First-principles data

According to PBEsol (partly with r2SCAN force constants) + T-matrix and Boltzmann transport, a B dopant on a Ga site (BGa) in gallium antimonide (charge state 0, defect concentration 1×10²⁰ cm⁻³, T = 300 K, within the RTA) (remark: the same calculation in r2SCAN missed its lab check; the host's gap nearly or wholly closes in this functional) has a phonon frequency f_50 at 50% of the accumulated κph of 1.0 THz and a mean free path below which phonons carry 50% of the heat of 450 nm. At the PBEsol (partly with r2SCAN force constants) + T-matrix and Boltzmann transport level, a Si dopant on a B site (SiB) in cubic boron arsenide (F-43m) (+1 charge state, 1 × 10²⁰ defects per cm³, at 300 K within the relaxation time approximation, excluding scattering by free carriers) (remark: the same calculation in r2SCAN missed its lab check on dopants that give free carriers) shows a phonon frequency f_50 at 50% of the accumulated κph of 4.3 THz and a mean free path below which phonons carry 50% of the heat of 370 nm. At the r2SCAN + T-matrix and Boltzmann transport level, an interstitial H atom (H_{i}) in aluminum nitride (+1 charge state, 1 × 10²⁰ defects per cm³, at 300 K within the relaxation time approximation, excluding scattering by free carriers) (remark: this method missed its lab check on dopants that give free carriers; the defect's scattering is probably a little low; rough, as an atom is too loosely held to be harmonic) shows a phonon frequency f_50 at 50% of the accumulated κph of 5.6 THz and a mean free path below which phonons carry 50% of the heat of 120 nm. At the PBEsol (partly with r2SCAN force constants) + T-matrix and Boltzmann transport level, Fe on Ge's site in zinc-blende GeSi (F-43m) (ordered model, neutral, 1e20 defects/cm³, 300 K, relaxation-time approximation) (remark: the same calculation in r2SCAN missed its lab check; from a small supercell, whose images affect the defect strongly; the real, disordered material conducts heat much less well) shows a phonon frequency f_50 at 50% of the accumulated κph of 1.6 THz and a mean free path below which phonons carry 50% of the heat of 810 nm. At the PBEsol (partly with r2SCAN force constants) + T-matrix and Boltzmann transport level, a Zr dopant on a C site (ZrC) in 4H-silicon carbide (polytype 4H, C k-site, charge state +1, 1 unpaired e⁻, Zr relaxed off-site, carrier scattering excluded, N_def = 1E20/cm³, 300 K, single-mode RTA) (remark: the same calculation in r2SCAN missed its lab check on dopants that give free carriers; the defect's scattering is probably a little low; leaves out scattering by the defect's spin or reorientation; from a small supercell, whose images affect the defect strongly) shows a phonon frequency f_50 at 50% of the accumulated κph of 2.0 THz and a mean free path below which phonons carry 50% of the heat of 2100 nm. At the PBEsol (partly with r2SCAN force constants) + T-matrix and Boltzmann transport level, a Ti dopant on a Ga site (TiGa) in indium gallium zinc oxide (R3m) (ordered cell, defect charge +1, defect density 1e20 cm⁻³, relaxation time approximation at 300 K, scattering by free carriers not included) (remark: the same calculation in r2SCAN missed its lab check on dopants that give free carriers; the defect's scattering is probably a little low; the real, disordered material conducts heat much less well) shows a phonon frequency f_50 at 50% of the accumulated κph of 1.7 THz and a mean free path below which phonons carry 50% of the heat of 180 nm. At the PBEsol (partly with r2SCAN force constants) + T-matrix and Boltzmann transport level, a Sc dopant on an Al site (ScAl) in α-alumina (R-3c) (charge state 0, defect concentration 1×10²⁰ cm⁻³, T = 300 K, within the RTA) (remark: the same calculation in r2SCAN missed its lab check) shows a phonon frequency f_50 at 50% of the accumulated κph of 4.4 THz and a mean free path below which phonons carry 50% of the heat of 51 nm. According to r2SCAN + T-matrix and Boltzmann transport, a vacancy on O's site in beta-Ga2O3 (C2/m) (fourfold O site, charge +2, no free-carrier scattering, 1e20 defects/cm³, 300 K, relaxation-time approximation) (remark: this method missed its lab check on dopants that give free carriers; the defect's scattering is probably a little low; a lower structure may have been missed; this charge state may not be the stable one) has a phonon frequency f_50 at 50% of the accumulated κph of 2.0 THz and a mean free path below which phonons carry 50% of the heat of 83 nm. According to r2SCAN + T-matrix and Boltzmann transport, a C dopant on a N site (CN) in beta-silicon nitride (2c (on the threefold axis) N site, neutral, 1 unpaired electron, 1e20 defects/cm³, 300 K, relaxation-time approximation) (remark: this method missed its lab check; leaves out scattering by the defect's spin or reorientation; this method makes the pure crystal's conductivity far too high) has a phonon frequency f_50 at 50% of the accumulated κph of 4.6 THz and a mean free path below which phonons carry 50% of the heat of 280 nm. At the HSE06 (partly with r2SCAN force constants) + T-matrix and Boltzmann transport level, Ca on Ga's site in zinc-blende GaAs (F-43m) (charge -1, no free-carrier scattering, 1e20 defects/cm³, 300 K, relaxation-time approximation) (remark: the same calculation in r2SCAN missed its lab check on dopants that give free carriers; the defect's scattering is probably a little low; from a small supercell, whose images affect the defect strongly) shows a phonon frequency f_50 at 50% of the accumulated κph of 2.2 THz and a mean free path below which phonons carry 50% of the heat of 94 nm. According to PBEsol (partly with r2SCAN force constants) + T-matrix and Boltzmann transport, an Al dopant on a Ga site (AlGa) in gallium phosphide (charge state 0, defect concentration 1×10²⁰ cm⁻³, T = 300 K, within the RTA) (remark: the same calculation in r2SCAN missed its lab check) has a phonon frequency f_50 at 50% of the accumulated κph of 1.8 THz and a mean free path below which phonons carry 50% of the heat of 660 nm. According to HSE06 (partly with r2SCAN force constants) + T-matrix and Boltzmann transport, an interstitial Li atom (Li_{i}) in silicon (+1 charge state, 1 × 10²⁰ defects per cm³, at 300 K within the relaxation time approximation, excluding scattering by free carriers) (remark: the same calculation in r2SCAN missed its lab check on dopants that give free carriers) has a phonon frequency f_50 at 50% of the accumulated κph of 2.3 THz and a mean free path below which phonons carry 50% of the heat of 850 nm. At the r2SCAN + T-matrix and Boltzmann transport level, a F dopant on an O site (FO) in monoclinic zirconia (P2_1/c) (threefold-coordinated O site, +1 charge state, free-carrier scattering neglected, defect concentration 1×10²⁰ cm⁻³, T = 300 K, RTA) (remark: this method missed its lab check on dopants that give free carriers; the defect's scattering is probably a little low; the host's anharmonic force constants fit less well than usual) shows a phonon frequency f_50 at 50% of the accumulated κph of 2.8 THz and a mean free path below which phonons carry 50% of the heat of 28 nm. At the r2SCAN + T-matrix and Boltzmann transport level, a S dopant on a N site (SN) in gallium nitride (+1 charge state, 1 × 10²⁰ defects per cm³, at 300 K within the relaxation time approximation, excluding scattering by free carriers) (remark: this method missed its lab check on dopants that give free carriers; the defect's scattering is probably a little low) shows a phonon frequency f_50 at 50% of the accumulated κph of 2.4 THz and a mean free path below which phonons carry 50% of the heat of 740 nm. According to r2SCAN + T-matrix and Boltzmann transport, a vacancy on the Be sublattice of wurtzite beryllium oxide (-2 charge state, 1 × 10²⁰ defects per cm³, at 300 K within the relaxation time approximation, excluding scattering by free carriers) (remark: this method missed its lab check on dopants that give free carriers; the defect's scattering is probably a little low; a lower structure may have been missed; this charge state may not be the stable one) has a phonon frequency f_50 at 50% of the accumulated κph of 7.1 THz and a mean free path below which phonons carry 50% of the heat of 65 nm. According to HSE06 (partly with r2SCAN force constants) + T-matrix and Boltzmann transport, an In dopant on an Al site (InAl) in aluminum antimonide (charge state 0, defect concentration 1×10²⁰ cm⁻³, T = 300 K, within the RTA) (remark: the same calculation in r2SCAN missed its lab check) has a phonon frequency f_50 at 50% of the accumulated κph of 2.0 THz and a mean free path below which phonons carry 50% of the heat of 220 nm.